Calculated properties

[r²SCAN] Pt dissolved interstitially in a-SiCN:H with 39% H, charge 0, mean over cells (remark: not checked against measurements; the glass is a bond-switching model; a lower path may be missing): barrier to migrate 10 Å from its lowest site = 2.99 eV
[ωB97M-V/SMD//B3LYP-D4] the aqueous cleavage of the Hf-O bond of Hf(OH)3-OHf(OH)3 (a cluster model of HfO2) by HF, no further explicit waters, etchant at 1 mol/L, a path on which the metal first binds the new group (remark: this method missed its lab check; in ωB97M-V/SMD it lies below a neighboring minimum, so is no barrier from that side; includes the metal's uptake of water; the metal may hold too few waters; forms with a further bridge, which can be much lower, were left out): Gibbs energy of the third transition state relative to the separated reactants (Hf-O breaks, 25 °C) = -22.7 kJ/mol
[r2SCAN+rVV10] polar orthorhombic Hf0.5Zr0.5O2 (space group 29) with cation-site Y at 12.5% and compensating O vacancies on 3.12% of the O sublattice, (111) film at +2% biaxial strain, one quasi-random Hf14Zr14Y4O62 cell (remark: the polar phase is strongly distorted): mean Bader charge of Hf = 2.73 e
[transition-state theory on HSE06-D3(BJ)//r2SCAN+rVV10] NH2/NH-terminated β-Si3N4(0001) (6.0 and 6.0 nm⁻², respectively), etch step (*N)2GeF2 + HF(g) → (*N)GeF3···*NH (HF adding across the Ge-N back bond; once the site has reacted with 1 HF; Ge in place of the reacting Si atom; the site also has a dative bond to *NH2), 1.50 nm² cell (remark: r2SCAN+rVV10 missed its lab check on barriers): log10 of the rate of crossing the barrier in s⁻¹ (from the gas at 1 Torr, per free site, 250 °C) = 2.2, log10 of the rate of crossing the barrier in s⁻¹ (from the gas at 1 Torr, per free site, 600 °C) = 2.1, log10 of the rate constant of crossing the barrier in s⁻¹ (from the adsorbed state, 25 °C) = -1.4, log10 of the rate constant of crossing the barrier in s⁻¹ (from the adsorbed state, 250 °C) = 4.5, log10 of the rate constant of crossing the barrier in s⁻¹ (from the adsorbed state, 600 °C) = 7.6
[r2SCAN+rVV10] Ta2O5 (amorphous, 4.7 surface OH per nm²), C atom (in C7H12HfNO; bonded to 3 H and N; one of 2 alike) of the adsorbed product of the step O-Hf(C5H5)(NMe2)2* + H2O → O-Hf(C5H5)(NMe2)(OH)* + HNMe2 (earlier: HfCp(NMe2)3 binds at O-H and loses NMe2 as HNMe2), coverage 0.79 per nm² (remark: one small patch, and a learned potential made the glass; the surface is metastable, as it has a lower form; the product may have lower forms): shortest bond length C-H = 1.09 Å, longest bond length C-H = 1.10 Å, bond length C-N = 1.46 Å, height above the adsorbate-free surface's top heavy atom = 1.3 Å
[r²SCAN] amorphous multicomponent oxide with In, Ga and Zn cations in a mole ratio of 1:4:1, In atom (bonded to 5 O and 1 H; to 5 O without the defect; 1.82 Å from the defect) at interstitial H (charge -1; as H on metal; nearest metals Zn at 1.7 Å, In at 1.8 Å, Ga at 2.8 Å, Ga at 2.9 Å and Ga at 3.4 Å) (remark: such values missed their lab check, which had only other elements; a learned potential made the glass; usually not the lowest form at this charge): quadrupole coupling C_Q of ¹¹⁵In = -145 MHz, field-gradient asymmetry η = 0.77
[r²SCAN] molybdenum (No. 229), Mn_Mo–Mn_Mo defect pair, 108-site supercell, 4.48 Å apart, on lattice sites 4.46 Å apart, sharing 2 host neighbours, parallel moments (remark: not checked against measurements; the functionals find different magnetic states; this functional magnetizes the host in some of these cells, perhaps spuriously): energy of another magnetic state above this one (with antiparallel moments) = 0.035 eV
[HSE06 on r2SCAN geometries] amorphous In-Ga-Zn oxide (In:Ga:Zn = 2:1:1), O atom (bonded to 3 In and 1 Zn; 2.75 Å from the defect) at an O vacancy (charge +2; the missing O was bonded to 2 In and 1 Ga; nearest metals In at 2.0 Å, In at 2.3 Å, Ga at 2.5 Å, In at 3.1 Å and In at 3.4 Å) (remark: such values missed their lab check; a learned potential made the glass; includes a lasting rearrangement of the glass): quadrupole coupling C_Q of ¹⁷O = -1.88 MHz
[r²SCAN] amorphous In-Ga-Zn oxide (In:Ga:Zn = 5:1:6), Zn atom (bonded to 3 O and 1 H; to 4 O without the defect; 1.73 Å from the defect) at an O vacancy holding one H (charge -1; as H on metal; the missing O was bonded to 4 Zn; nearest metals Zn at 1.8 Å, Zn at 1.9 Å, Zn at 2.1 Å, Zn at 2.1 Å and Ga at 3.5 Å) (remark: such values missed their lab check; a learned potential made the glass; it may ionize in a larger cell; metals trap two of the electrons, and in HSE06 such forms are almost never as stable as charge +1): quadrupole coupling C_Q of ⁶⁷Zn = -18.2 MHz, field-gradient asymmetry η = 0.16
[RPBE//rev-vdW-DF2] *O3 → *O2 + *O on CH2CHCH2*-precovered Ir(211), 1.8 CH2CHCH2* nm⁻², 1.09 nm² cell (remark: a stray imaginary mode, so a lower structure may lie near; an adsorbed state may be short-lived; it may split as it lands; no saddle, as the path falls straight to the products): energy of the proposed path's top above the adsorbed reactant = 0.01 eV
[r2SCAN ΔSCF on r2SCAN+rVV10 geometries] clean Co(0001) surface, surface Co atom (bonded to 9 Co, and to Sn of the adsorbate; level with the adsorbate-free surface's top heavy atom; one of 2 alike) beside reacted SnCl4 (split into Sn (on Co) and 4 × Cl (on Co)), coverage 1.19 per nm² (remark: its lab check passed, but had no case like this; other products may be lower; about the mean of a spin-split line): core-level Co 2p3/2 binding-energy shift (relative to the substrate's own line) = -0.06 eV, initial-state part of the Co 2p3/2 shift (relative to the substrate's own line) = -0.10 eV, final-state (screening) part of the Co 2p3/2 shift (relative to the substrate's own line) = 0.04 eV
[r2SCAN on r2SCAN+rVV10 geometries] amorphous Y2O3 network, reaction Y-O + NH3 → Y-NH2 + H-O of one molecule with one Y-O bond, at one 2.21 Å bond picked as typical, with the attacked Y bonded to 6 O, and the leaving O to 4 Y at angles of 94°, 106° and 132° to the bond (remark: barely checked against measurements; a learned potential made the glass; other bonds change too; probably about 0.2 eV too low, to judge by coupled cluster on molecules; the search is unsure in glasses with a metal; the highest of 2 saddles; the attacked bond doesn't fully break; includes a lasting rearrangement of the glass): transition-state energy (relative to the free gas and the empty glass) = 2.22 eV